Computed values

MgCrO3 (Pnma) was studied in r2SCAN+U, where its magnitude of the Cr quadrupole coupling constant equals 22.0 MHz and its highest Cr NQR frequency equals 12.4 MHz.

VMoAu (#12) was studied in DFT-r2SCAN, where its magnitude of the Mo quadrupole coupling constant equals 0.852 MHz and its highest Mo NQR frequency equals 0.246 MHz.